rev-vdW-DF2 predicts that tetrakis(dimethylamido)hafnium(IV) on the bare (111) face of palladium (coverage 0.95 per nm², intact) has a shortest bond length between an Hf atom of the adsorbate and an Pd atom of the surface of 2.77 Å.